Calculated properties

According to HSE06+SOC, electrons as charge carriers in O₄PtS in P4₂/m (remark: The electrons are so heavy that they may hop rather than move in bands, which the calculation assumes) has a highest power factor over relaxation time (300 K) of 11 ×10¹⁰ W/(m K² s), a highest power factor over relaxation time (600 K) of 15 ×10¹⁰ W/(m K² s) and a highest power factor over relaxation time (900 K) of 14 ×10¹⁰ W/(m K² s).
At the r2SCAN+SOC level, hole-type charge carriers in BaFS in C2/m shows a highest power factor over relaxation time (300 K) of 18 ×10¹⁰ W/(m K² s), a highest power factor over relaxation time (600 K) of 25 ×10¹⁰ W/(m K² s) and a highest power factor over relaxation time (900 K) of 26 ×10¹⁰ W/(m K² s).
According to r2SCAN+SOC, electrons as charge carriers in pyrite-type O₂Pb (remark: The undoped crystal's own electrons and holes change the coefficient by 10 μV/K or more up to 10¹⁹ per cm³ at 300 K, up to 10²⁰ at 600 K and up to 10²⁰ at 900 K, and the second set's often at heavier doping and lower temperature too. Those values, of which some even have their sign reversed, hang on the overlap, and on giving electrons and holes the same relaxation time. r2SCAN can close a real gap. HSE06 gives these bands no gap) has a highest power factor over relaxation time (300 K) of 1.7 ×10¹⁰ W/(m K² s), a highest power factor over relaxation time (600 K) of 5.3 ×10¹⁰ W/(m K² s) and a highest power factor over relaxation time (900 K) of 9.2 ×10¹⁰ W/(m K² s).
According to r2SCAN+SOC, electrons as charge carriers in ordered Mg₀.₅Hg₀.₅S in R3m has a highest power factor over relaxation time (300 K) of 1.5 ×10¹⁰ W/(m K² s), a highest power factor over relaxation time (600 K) of 4.2 ×10¹⁰ W/(m K² s) and a highest power factor over relaxation time (900 K) of 7.6 ×10¹⁰ W/(m K² s).